Computed values

ωB97X-D3(BJ) predicts that the bimolecular gas-phase insertion step GeH2 + TiBr4 → Ti(GeH2Br)Br3 (remark: the bond is only partly broken in the product) has an interatomic distance of the former Ti–Br bond in the product of 2.66 angstrom, a product Mayer bond order for the broken titanium–bromine bond of 0.57, a Ti-Ge distance in the product (new bond) of 2.48 angstrom, a product Mayer bond order for the newly created Ti–Ge bond of 0.90, a Ge-Br distance in the product (new bond) of 2.40 angstrom and a product Mayer bond order for the newly created Ge–Br bond of 0.71.

ωB97X-D3(BJ) gives an intermediate in the gas-phase exchange of ligands between TiBr4 and TiCl4 to give TiBr3Cl and TiBrCl3 (singlet, with both the old and the new bonds) a titanium–bromine distance for the bond that the reaction forms of 2.54 angstrom and a MBO of the Ti–Br bond that forms in the reaction of 0.68.